Simulation summary

dielectric-dependent range-separated hybrid r2SCAN gives free-standing 2H-WS₂ monolayer with an adsorbed Bi atom a most stable charge with Fermi level in mid gap of 0.00 e, a highest stable charge of 1 e and a lowest stable charge of 0.00 e. r2SCAN+rVV10 predicts that an adatom of Na on free-standing monolayer h-BN (remark: a further charge may be stable) has a most stable charge with Fermi level in mid gap of 0.00 e. dielectric-dependent range-separated hybrid r2SCAN gives NH on Te's site in free-standing monolayer 2H-MoTe2 (remark: a charge is only barely stable) a most stable charge with Fermi level in mid gap of 0.00 e, a highest stable charge of 0.00 e and a lowest stable charge of -1 e. r2SCAN+rVV10 predicts that Sn-site Bi in free-standing 1T-SnS₂ single layer has a most stable charge with Fermi level in mid gap of 0.00 e. r2SCAN+rVV10 gives bromine atom replacing selenium in a free-standing 2H-MoSe₂ monolayer a most stable charge with Fermi level in mid gap of 1 e. dielectric-dependent range-separated hybrid r2SCAN gives a vacancy of S beside a vacancy of S in the same plane in free-standing monolayer MoSSe (Janus 2H) a most stable charge with Fermi level in mid gap of 0.00 e, a highest stable charge of 1 e and a lowest stable charge of -1 e. dielectric-dependent range-separated hybrid r2SCAN predicts that Ir on Pt's site beside a vacancy of Se in free-standing monolayer 1T-PtSe2 has a most stable charge with Fermi level in mid gap of 0.00 e, a highest stable charge of 1 e and a lowest stable charge of -1 e. rev-vdW-DF2 predicts that substitutional W on one Se site with an adjacent Se vacancy on the opposite side of free-standing monolayer 2H-WSe₂ has a most stable charge with Fermi level in mid gap of 0.00 e.